- LaN3SrTi in #15: DFT (r2SCAN) average volume per atom 16.6 Å³/atom